Computed values

WC gives Al1 C1 W1 Zr1 [P6₃mc, hexagonal] a formation energy per atom of -0.45 eV per atom. SevenNet-l3i5 (machine-learned potential) predicts that NbTiMo [I4mm] has a formation energy per atom of -0.11 eV per atom. PBEsol predicts that Heusler HfPd₂In has a formation energy per atom of -0.72 eV per atom. PBE predicts that HfZr2CN2 [P3m1] has a formation energy per atom of -1.53 eV per atom. r2SCAN gives Al2 C2 Hf1 Ta3 [P3m1, trigonal] a formation energy per atom of -0.67 eV per atom. r2SCAN predicts that As2 O6 Pb1 [P3̄1m, trigonal] (remark: doubtful: it includes the strain energy of another functional's geometry) has a formation energy per atom of -1.46 eV per atom. PBEsol predicts that chalcopyrite lithium indium ditelluride has a formation energy per atom of -0.58 eV per atom. PBEsol predicts that HgZn2SSe2 [I-4m2] has a formation energy per atom of -0.53 eV per atom. r2SCAN gives Ag1 Pt1 W2 [Pmm2, orthorhombic] a formation energy per atom of 0.27 eV per atom. LDA predicts that Al1 Cu1 Ir1 Ti1 [F4̄3m, cubic] has a formation energy per atom of -0.66 eV per atom. PBEsol predicts that TiCuAl2 [P-6m2] has a formation energy per atom of -0.25 eV per atom. PBE gives La1 P2 Ru2 [I4/mmm, tetragonal] (remark: doubtful: it includes the strain energy of another functional's geometry) a formation energy per atom of -1.00 eV per atom. PET-OMAD-S (machine-learned potential) predicts that As1 B3 P1 Sb1 [Imm2, orthorhombic] has a formation energy per atom of 0.04 eV per atom. PET-OMAD-S (machine-learned potential) predicts that Li3 Na3 Sb2 [P6̄m2, hexagonal] has a formation energy per atom of -0.48 eV per atom. LAK gives In1 N4 Sc2 Y1 [R3̄m, rhombohedral] (remark: doubtful: it includes the strain energy of another functional's geometry) a formation energy per atom of -1.46 eV per atom. WC predicts that TiSiC2 [R3m] has a formation energy per atom of -0.11 eV per atom. PET-MAD-S 1.6 (machine-learned potential) predicts that Al1 Ru1 Ti1 W1 [F4̄3m, cubic] has a formation energy per atom of -0.16 eV per atom. rSCAN gives zinc(II) selenide a formation energy per atom of -0.85 eV per atom. Measurements on it find a formation enthalpy of -159.1 kJ/mol (298 K). PBEsol predicts that B1 In1 P1 Sb1 [R3m, rhombohedral] has a formation energy per atom of 0.12 eV per atom. PBEsol+D3(BJ) predicts that magnesium metasilicate [R3̄c, rhombohedral] has a formation energy per atom of -2.73 eV per atom. In experiments on MgSiO3 (enstatite (orthorhombic), Pbca), the formation enthalpy is -1545.6 kJ/mol (298.15 K). PBEsol predicts that Al1 In1 Sb2 [R3m, rhombohedral] has a formation energy per atom of -0.08 eV per atom. PET-OMAD-S+D3(BJ) (machine-learned potential) gives mercuric telluride [F4̄3m, cubic] a formation energy per atom of -0.04 eV per atom. As measured, HgTe (F-43m) has a formation enthalpy of -7.6 kcal/mol (298 K). PET-OMAD-S (machine-learned potential) predicts that Ba1 Sr3 [Fm3̄m, cubic] has a formation energy per atom of 0.00 eV per atom. LDA gives B1 Ga1 P2 [P3m1, trigonal] a formation energy per atom of -0.17 eV per atom. PET-MAD-S 1.6 (machine-learned potential) gives Hf1 Mo1 N4 Ti2 [I4̄m2, tetragonal] a formation energy per atom of -1.53 eV per atom. r2SCAN predicts that Al4SbP3 [P-43m] (remark: doubtful: it includes the strain energy of another functional's geometry) has a formation energy per atom of -0.57 eV per atom. r2SCAN predicts that Mo1 N2 Ta1 [P6₃/mmc, hexagonal] has a formation energy per atom of -0.90 eV per atom. r2SCAN gives C1 Si1 W1 [I4mm, tetragonal] a formation energy per atom of 0.52 eV per atom. r2SCAN gives CsCl-type TiOs a formation energy per atom of -0.81 eV per atom. PBEsol predicts that O2 Sn1 Zn1 [I4̄2d, tetragonal] has a formation energy per atom of -1.14 eV per atom. PET-OMat-S (machine-learned potential) predicts that Al1 Ga2 P1 Sb2 [I4̄m2, tetragonal] has a formation energy per atom of -0.18 eV per atom. LDA predicts that strontium nitride hydride [R3̄m, rhombohedral] has a formation energy per atom of -0.87 eV per atom.